First-principles data

| compound | space group | theory | result |
|---|---|---|---|
| MgInF3 | C2/m | r²SCAN+rVV10 | density of states effective mass of holes 3.5 m_0; VB effective density of states at room temperature 1.7e+20 per cm³; splitting of the top two valence bands 1.42 eV |
| CoIrPt6 | I4/mmm | DFT-r2SCAN | total magnetic moment per atom 0.00 μ_B/atom |
| K2Hg2(SO3)Cl4 | P21/m | DFT-HSE06 | calculated VBM–CBM gap 3.49 eV |
| LaInTeO6 | P312 | DFT-r2SCAN | average volume of lanthanum atoms by Bader partitioning 19.6 Å3; average volume of indium atoms by Bader partitioning 11.8 Å3; average volume of tellurium atoms by Bader partitioning 8.5 Å3; average volume of oxygen atoms by Bader partitioning 15.0 Å3 |
| Tl2CeS2Br2 | I4/mmm | r²SCAN+rVV10 | in-plane (ab) hole effective mass 0.42 m_0 |
| Sr2CdBr6 | P-3 | r²SCAN+rVV10 | EFG tensor eigenvalue Vzz for Sr 1.52 ×10²¹ V/m²; EFG asymmetry parameter η at the Sr site 0.00; Sr quadrupolar coupling magnitude 11.2 MHz; highest-frequency Sr NQR line 1.87 MHz; EFG tensor eigenvalue Vzz for Cd 5.07 ×10²¹ V/m²; EFG asymmetry parameter η at the Cd site 0.00 |
| CsLa(SeO3)2 | C2/c | DFT-r2SCAN | mh at 6° to [100] 1.9 m_0; hole effective mass along the b axis 7.6 m_0; hole effective mass at 6° from the normal to the ab plane 24 m_0 |
| (ClF2)(AsF6) | C2/c | r²SCAN+rVV10 | n(As 4s) per atom summed over filled states 0.6; occupied As 4s band center relative to the valence band maximum -8.74 eV; n(As 4p) per atom summed over filled states 0.9; occupied As 4p band center relative to the valence band maximum -4.80 eV; n(Cl 3p) per atom summed over filled states 3.4; occupied Cl 3p band center relative to the valence band maximum -4.48 eV |
| PON9 | P21/c | r²SCAN+rVV10 shifted to the HSE06 gap | direct absorption edge (α = 1 μm⁻¹) 5.48 eV; calculated offset of the absorption onset above the band gap 0.06 eV; direct absorption edge (α = 10 μm⁻¹) 5.74 eV; 589 nm absorption coefficient due to k-conserving transitions 0.00 per μm; ideal solar cell efficiency for a 0.5 μm thick absorber with direct absorption only 0.0 % |
| MgCrSi2O6 | Pbca | r²SCAN+U shifted to the HSE06 gap | long-wavelength refractive index 1.68; electronic part of the relative permittivity (εel) 2.81; RI at 589 nm 1.69; long-wavelength birefringence 0.020; birefringence Δn at 589 nm 0.022; Abbe number Vd 62 |
| RaNi4O8 | R-3m | r²SCAN+U | average volume of radium atoms by Bader partitioning 32.1 Å3; average volume of nickel atoms by Bader partitioning 7.2 Å3; average volume of oxygen atoms by Bader partitioning 13.1 Å3 |
| Nb2Ru3Ir3 | Pmmm | DFT-r2SCAN | unscreened Drude plasma energy 6.25 eV; lowest unscreened intraband plasma energy over electric-field directions 5.67 eV; position of the lowest plasmon resonance 13.24 eV; solar absorptance at zero transmittance 34 %; visible transmittance T_vis at a film thickness of 10 nm 10 %; width of the hyperbolic region 0.00 eV |
| Cs2SnP2Se6 | P21/c | r²SCAN+rVV10 | density-of-states mass of conduction electrons 1.6 m_0; CB effective density of states at room temperature 5.1e+19 per cm³; energy separation to the next conduction band 0.00 eV; effective mass (holes) 5.3 m_0; density of states effective mass of holes 6.6 m_0; VB effective density of states at room temperature 4.3e+20 per cm³ |
| Cs5RbI6 | C2/m | r²SCAN+rVV10 | bulk modulus B 11 GPa |
| TiMoAs2 | P-3m1 | DFT-r2SCAN | Fermi-level DOS projected onto Ti 3d orbitals (per eV per Ti atom) 0.92; Fermi-level DOS projected onto Mo 4d orbitals (per eV per Mo atom) 0.66; Fermi-level DOS projected onto As 4s orbitals (per eV per As atom) 0.006; Fermi-level DOS projected onto As 4p orbitals (per eV per As atom) 0.099 |
| C34H32CoN6O6 | P-1 | r²SCAN+rVV10 | elastic constant C11 27.4 GPa; elastic constant C12 13.7 GPa; elastic constant C13 16.1 GPa; elastic constant C22 24.7 GPa; elastic constant C23 19.0 GPa; elastic constant C33 37.0 GPa |